r2SCAN+rVV10 run on K2AgHgAsSe (P-3m1) (remark: without spin-orbit coupling) finished: computed band gap = 0.00 eV
r²SCAN run on W₄Ge₃ (P6₃/mmc) finished: ρ_calc = 13.94 g cm⁻³, formation energy with respect to competing phases = 338 meV/atom, cohesive energy = 5.88 eV atom⁻¹, density of states at the Fermi level = 0.35 per eV per atom
r2SCAN+DMFT at 600 K with a fixed double counting run on Pd₂TiTl (Fm3̄m), double counting: fixed, bands: r2scan, kelvin: 600 finished: DMFT magnetic-ion character of the band-edge states (lesser of the two edge values, 0 if there is no gap or a broad band defines it) = 0.00 %
r2SCAN+rVV10 run on Ge₂TaSe₄ (P3̄m1) finished: net magnetic moment μ = 0.00 μB per atom